(100)-oriented SnSrS₂F surface (space group P4/nmm), film thickness 7.8 Å by r²SCAN → surface formation energy 0.44 J m-2
YSc2In2N5 (space group I4/mmm), (110) surface, 4.6 Å film by PBEsol → surface formation energy 0.99 J m-2
(110)-oriented Ni₂W surface (space group Immm), film thickness 8.5 Å by PET-OMat-S (machine-learned potential) → surface formation energy 2.46 J m-2
(001)-oriented V₄SbSe₈ surface (space group F-43m), film thickness 15.3 Å by PET-OMat-S (machine-learned potential) → surface formation energy 0.10 J m-2
(010)-oriented W₃Ta₄ surface (space group Cm), film thickness 4.8 Å by PET-OMAD-S (machine-learned potential) → surface formation energy 3.38 J m-2
(010)-oriented Ti₃B₄ surface (space group Immm), film thickness 6.5 Å by PBEsol → surface formation energy 3.91 J m-2
CaMg4Pd2 (space group P42/mnm), (001) surface, 8.8 Å film by HSE06 (remark: doubtful: it includes the strain energy of another functional's geometry) → surface formation energy 0.91 J m-2
(010)-oriented M-NbDyO₄ surface, film thickness 5.5 Å by r²SCAN → surface formation energy 1.32 J m-2
(10-10)-oriented CuLaMg surface (space group P-62m), film thickness 19.8 Å by r²SCAN → surface formation energy 1.09 J m-2
(100)-oriented LaBS₃ surface (space group P2₁/m), film thickness 15.1 Å by HSE06 → surface formation energy 0.19 J m-2
Nb3V4Sn2 (space group P-3m1), (11-20) surface, 9.0 Å film by PBEsol → surface formation energy 2.13 J m-2
(010)-oriented AlScGe surface (space group Cmcm), film thickness 4.9 Å by HSE06 (remark: doubtful: it includes the strain energy of another functional's geometry) → surface formation energy 1.26 J m-2
(100)-oriented Ag₂BaSiSe₂Te₂ surface (space group C2), film thickness 7.3 Å by r2SCAN+rVV10+SOC (remark: doubtful: it includes the strain energy of another functional's geometry) → surface formation energy 0.37 J m-2
(100)-oriented Al₂Au₂Y surface (space group I4/mmm), film thickness 6.1 Å by r2SCAN+D3(BJ) → surface formation energy 1.70 J m-2
(010)-oriented Al₂GaInP₂Sb₂ surface (space group Cm), film thickness 6.2 Å by PET-OMAD-S (machine-learned potential) → surface formation energy 0.55 J m-2
(100)-oriented Zn₃Pt surface (space group I4/mmm), film thickness 5.7 Å by HSE06 (remark: doubtful: it includes the strain energy of another functional's geometry) → surface formation energy 1.23 J m-2
(0001)-oriented Sn₁₂CuAu₆ surface (space group R-3), film thickness 7.6 Å by r²SCAN → surface formation energy 0.42 J m-2
TiIr2In (space group P4/mmm), (110) surface, 6.3 Å film by MACE-MPA-0 (machine-learned potential) → surface formation energy 1.63 J m-2
(100)-oriented ZnNiPt₂ surface (space group I4/mmm), film thickness 9.7 Å by LDA (remark: doubtful: it includes the strain energy of another functional's geometry) → surface formation energy 2.27 J m-2
(100)-oriented MoWC₂ surface (space group Imm2), film thickness 5.8 Å by HSE06 (remark: doubtful: it includes the strain energy of another functional's geometry) → surface formation energy 4.01 J m-2
Ti2Ag (space group I4/mmm), (100) surface, 7.3 Å film by EAM (force field) → surface formation energy 1.38 J m-2
CaLaAgTe3 (space group P21/m), (001) surface, 9.5 Å film by MACE-MPA-0+D3(BJ) (machine-learned potential) → surface formation energy 0.43 J m-2
Ta2W3Mo2 (space group R-3m), (10-11) surface, 11.4 Å film by PET-OMat-S (machine-learned potential) → surface formation energy 3.21 J m-2
(100)-oriented MoTi₄N₄ surface (space group I4/m), film thickness 9.9 Å by PET-MAD-S 1.6 (machine-learned potential) → surface formation energy 2.50 J m-2